DFT results

[r2SCAN+rVV10] parallel-plate capacitor of wurtzite-type Al0.67Sc0.33N(0001) with both Nb(110) plates grounded, 8 cation planes thick, ordered alloy with zigzag chains of the rarer cation, bcc Nb strained to fit the film, abrupt single-domain model, at the interface that the polarization points toward (remark: not checked against measurements; the electrode is strained by up to 5.1%): 2D density of N(film)···Nb(electrode) close contacts = 3.6 per nm², d_min(N_film–Nb_electrode) = 2.71 angstrom, mean contact distance between the film's nitrogen and the electrode's niobium atoms = 2.75 angstrom, 2D density of Al(film)···Nb(electrode) close contacts = 20.5 per nm², d_min(Al_film–Nb_electrode) = 2.76 angstrom, mean contact distance between the film's aluminum and the electrode's niobium atoms = 2.93 angstrom
[r2SCAN+rVV10] wurtzite-type Al0.75Y0.25N(0001) capacitor with N-terminated NbN(111) electrodes at zero bias, rock-salt NbN strained to fit a film 8 cation layers thick, ordered alloy with the less common cation in zigzag chains, sharp interfaces, single domain, polarized away from the interface in question (remark: not checked against measurements; the electrode is strained by up to 7.4%; an electrode reconstructed; the film reconstructed here): 2D density of N(film)···Nb(electrode) close contacts = 10.7 per nm², d_min(N_film–Nb_electrode) = 2.04 angstrom, mean contact distance between the film's nitrogen and the electrode's niobium atoms = 2.15 angstrom, 2D density of Y(film)···N(electrode) close contacts = 2.7 per nm², d_min(Y_film–N_electrode) = 2.26 angstrom, mean contact distance between the film's yttrium and the electrode's nitrogen atoms = 2.26 angstrom
[r2SCAN+rVV10] wurtzite AlN(0001) slab between two NbN(110) contacts held at equal potential, 8 cation planes thick, rock-salt NbN strained to fit the film, abrupt single-domain model, at the interface that the polarization points away from (remark: not checked against measurements): 2D density of N(film)···Nb(electrode) close contacts = 13.2 per nm², d_min(N_film–Nb_electrode) = 2.08 angstrom, mean contact distance between the film's nitrogen and the electrode's niobium atoms = 2.33 angstrom, 2D density of Al(film)···Nb(electrode) close contacts = 18.0 per nm², d_min(Al_film–Nb_electrode) = 2.68 angstrom, mean contact distance between the film's aluminum and the electrode's niobium atoms = 3.12 angstrom